DFT results

Crystal & Space group & Theory & Result \\
\hline
SrCaCd$_{2}$P$_{3}$ & No. 8 & HSE06 & density 4.495 g/cm³; mean distance to the nearest neighbour 2.665 Å; lattice constant a 15.97 Å; lattice constant b 4.304 Å; lattice constant c 11.91 Å; β of the conventional cell 126.5 ° \\
V$_{3}$Se$_{2}$S$_{2}$ & No. 8 & r2SCAN & density 5.277 g/cm³; mean distance to the nearest neighbour 2.394 Å; lattice constant a 13.05 Å; lattice constant b 3.342 Å; lattice constant c 6.000 Å; β of the conventional cell 115.7 ° \\
BaSrLaTaO6 & Cm & HSE06 & density 6.822 g/cm³; mean distance to the nearest neighbour 2.154 Å; lattice constant a 10.34 Å; lattice constant b 6.035 Å; lattice constant c 6.076 Å; β of the conventional cell 124.7 ° \\
Ti$_{2}$W$_{2}$Co$_{3}$PtSi$_{8}$ & No. 12 & r2SCAN & density 8.162 g/cm³; mean distance to the nearest neighbour 2.388 Å; lattice constant a 10.00 Å; lattice constant b 6.045 Å; lattice constant c 8.710 Å; β of the conventional cell 125.0 ° \\
ZrTi$_{2}$Pt$_{2}$NiGe$_{3}$ & No. 8 & HSE06 & density 9.158 g/cm³; mean distance to the nearest neighbour 2.492 Å; lattice constant a 13.79 Å; lattice constant b 4.178 Å; lattice constant c 5.942 Å; β of the conventional cell 115.3 ° \\
Cd$_{2}$Sn$_{2}$Bi$_{3}$Sb & No. 5 & r2SCAN & density 6.732 g/cm³; mean distance to the nearest neighbour 2.856 Å; lattice constant a 14.83 Å; lattice constant b 6.735 Å; lattice constant c 6.683 Å; β of the conventional cell 116.5 ° \\
ordered TaSe$_{1.5}$S$_{1.5}$ & No. 6 & r²SCAN+D3(BJ) & density 7.134 g/cm³; mean distance to the nearest neighbour 2.524 Å; lattice constant a 9.679 Å; lattice constant b 3.443 Å; lattice constant c 10.14 Å; β of the conventional cell 106.8 ° \\
Ta5WPt2 & P-4m2 & r2SCAN & density 18.04 g/cm³; mean distance to the nearest neighbour 2.634 Å; lattice constant a 5.144 Å; lattice constant c 5.143 Å; mean distance from W to its 14 nearest neighbours 2.988 Å; mean distance from Ta to its 14 nearest neighbours 2.990 Å \\
ordered SrPbSTe$_{0.75}$Se$_{0.25}$ & No. 160 & HSE06 & density 5.947 g/cm³; mean distance to the nearest neighbour 3.055 Å; lattice constant a 8.855 Å; lattice constant c 21.83 Å; mean distance from Se to its 6 nearest neighbours 3.184 Å; mean distance from Te to its 6 nearest neighbours 3.246 Å \\
LaY$_{3}$Zn$_{3}$Ga & No. 160 & r2SCAN & density 5.883 g/cm³; mean distance to the nearest neighbour 3.094 Å; lattice constant a 5.106 Å; lattice constant c 25.19 Å; mean distance from La to its 8 nearest neighbours 3.152 Å; mean distance from Y to its 8 nearest neighbours 3.128 Å \\
Co$_{3}$Si$_{2}$Ge$_{2}$ & No. 8 & r2SCAN & density 6.868 g/cm³; mean distance to the nearest neighbour 2.324 Å; lattice constant a 11.01 Å; lattice constant b 3.623 Å; lattice constant c 4.689 Å; β of the conventional cell 102.2 ° \\
ordered Hf$_{0.75}$Ti$_{0.25}$C & No. 64 & r2SCAN & density 10.41 g/cm³; mean distance to the nearest neighbour 2.309 Å; lattice constant a 6.425 Å; lattice constant b 11.11 Å; lattice constant c 5.646 Å; mean distance from Ti to its 6 nearest neighbours 2.310 Å \\
Zr6GaSb2 & P-62m & r2SCAN & density 7.205 g/cm³; mean distance to the nearest neighbour 2.874 Å; lattice constant a 7.634 Å; lattice constant c 3.930 Å; mean distance from Zr to its 11 nearest neighbours 3.164 Å \\
Ti3Nb3C2 & Pmm2 & r2SCAN & density 6.259 g/cm³; mean distance to the nearest neighbour 2.137 Å; lattice constant a 4.487 Å; lattice constant b 8.702 Å; lattice constant c 3.032 Å; mean distance from Nb to its 2 nearest neighbours 2.162 Å \\
Sr$_{5}$Sb$_{4}$O$_{15}$ & No. 164 & HSE06 & density 6.052 g/cm³; mean distance to the nearest neighbour 2.057 Å; lattice constant a 5.657 Å; lattice constant c 11.54 Å; mean distance from Sb to its 3 nearest neighbours 1.918 Å \\
ordered Li$_{2}$BaAs$_{1.5}$P$_{0.5}$ & No. 38 & PBEsol & density 4.396 g/cm³; mean distance to the nearest neighbour 2.705 Å; lattice constant a 6.348 Å; lattice constant b 6.344 Å; lattice constant c 10.47 Å; mean distance from As to its 5 nearest neighbours 2.617 Å \\
K3NaNb4O12 & Im-3m & HSE06 & density 4.678 g/cm³; mean distance to the nearest neighbour 2.148 Å; lattice constant a 7.935 Å; mean distance from K to its 12 nearest neighbours 2.810 Å; mean distance from Na to its 12 nearest neighbours 2.793 Å \\
MoWO$_{3}$ & No. 161 & r2SCAN & density 10.29 g/cm³; mean distance to the nearest neighbour 2.057 Å; lattice constant a 4.635 Å; lattice constant c 17.07 Å; mean distance from Mo to its 6 nearest neighbours 2.106 Å; mean distance from W to its 6 nearest neighbours 2.092 Å \\
ordered AgTlS$_{1.5}$Te$_{0.25}$Se$_{0.25}$ & No. 1 & r2SCAN & density 6.303 g/cm³; mean distance to the nearest neighbour 2.567 Å; lattice constant a 7.312 Å; lattice constant b 7.356 Å; lattice constant c 8.532 Å; mean distance from Se to its 4 nearest neighbours 2.683 Å \\
VMoSe3Te & Imm2 & r²SCAN+D3(BJ) & density 6.497 g/cm³; mean distance to the nearest neighbour 2.542 Å; lattice constant a 3.377 Å; lattice constant b 26.51 Å; lattice constant c 5.839 Å; mean distance from V to its 6 nearest neighbours 2.502 Å \\
Mg$_{2}$Pd$_{5}$PtB & No. 107 & r2SCAN & density 9.961 g/cm³; mean distance to the nearest neighbour 2.241 Å; lattice constant a 5.714 Å; lattice constant c 8.033 Å; mean distance from Pt to its nearest neighbour 2.051 Å; mean distance from Pd to its nearest neighbour 2.074 Å \\
Pb3SnTeSSe2 & C2/m & r2SCAN & density 7.440 g/cm³; mean distance to the nearest neighbour 3.049 Å; lattice constant a 28.79 Å; lattice constant b 4.373 Å; lattice constant c 7.535 Å; β of the conventional cell 95.31 ° \\
CsRb3Hg4 & P1 & r2SCAN & density 5.591 g/cm³; mean distance to the nearest neighbour 3.379 Å; lattice constant a 6.992 Å; lattice constant b 7.367 Å; lattice constant c 7.477 Å; mean distance from Cs to its 13 nearest neighbours 4.165 Å \\
Hf6MnVN2 & Amm2 & r2SCAN & density 12.05 g/cm³; mean distance to the nearest neighbour 2.371 Å; lattice constant a 8.831 Å; lattice constant b 3.238 Å; lattice constant c 11.61 Å; mean distance from Mn to its 8 nearest neighbours 2.866 Å \\
HfZr5In8 & Cmmm & r2SCAN & density 7.766 g/cm³; mean distance to the nearest neighbour 3.028 Å; lattice constant a 14.37 Å; lattice constant b 14.50 Å; lattice constant c 3.188 Å; mean distance from Hf to its 10 nearest neighbours 3.147 Å \\
VMo$_{3}$B$_{4}$ & No. 6 & r2SCAN & density 7.919 g/cm³; mean distance to the nearest neighbour 2.056 Å; lattice constant a 4.473 Å; lattice constant b 3.054 Å; lattice constant c 5.865 Å; β of the conventional cell 90.66 ° \\
Os$_{3}$O$_{6}$BrCl$_{5}$ & No. 42 & r²SCAN+D3(BJ) & density 5.304 g/cm³; mean distance to the nearest neighbour 2.053 Å; lattice constant a 5.240 Å; lattice constant b 15.72 Å; lattice constant c 14.04 Å; mean distance from Cl to its nearest neighbour 2.329 Å \\
HfZrNi2Au & Cmmm & r2SCAN & density 12.13 g/cm³; mean distance to the nearest neighbour 2.567 Å; lattice constant a 9.840 Å; lattice constant b 9.858 Å; lattice constant c 3.297 Å; mean distance from Hf to its 6 nearest neighbours 2.634 Å \\
Rb$_{2}$GeClI$_{3}$ & No. 71 & r2SCAN & density 3.837 g/cm³; mean distance to the nearest neighbour 3.090 Å; lattice constant a 5.252 Å; lattice constant b 5.811 Å; lattice constant c 18.71 Å; mean distance from I to its nearest neighbour 2.996 Å \\
La$_{4}$PS$_{3}$ & No. 139 & r2SCAN & density 5.426 g/cm³; mean distance to the nearest neighbour 2.954 Å; lattice constant a 5.934 Å; lattice constant c 11.87 Å; mean distance from S to its 6 nearest neighbours 2.971 Å \\
Mg4SnSeS2Te2 & Pm & r2SCAN & density 4.460 g/cm³; mean distance to the nearest neighbour 2.749 Å; lattice constant a 6.893 Å; lattice constant b 3.991 Å; lattice constant c 16.79 Å; β of the conventional cell 98.02 ° \\
La$_{3}$RhZn$_{3}$Ge$_{2}$ & No. 189 & r2SCAN & density 7.259 g/cm³; mean distance to the nearest neighbour 2.782 Å; lattice constant a 7.058 Å; lattice constant c 4.565 Å; mean distance from Ge to its 9 nearest neighbours 3.036 Å \\